At the r²SCAN ΔSCF level, the Cl(S)-Va(Mo) associate in 2H-molybdenum(IV) sulfide in P6_3/mmc (2H polytype, at the measured lattice, charge -3, atom: Mo with 5 S at 2.34 to 2.40 Å and 1 Cl at 2.45 Å, 2.5 Å from the defect) (remark: such values missed their lab check, which had only other elements) shows a core-level Mo 3d binding-energy shift (relative to the perfect crystal) of -1.25 eV, an initial-state part of the Mo 3d shift (relative to the perfect crystal) of -1.11 eV and a final-state (screening) part of the Mo 3d shift (relative to the perfect crystal) of -0.14 eV.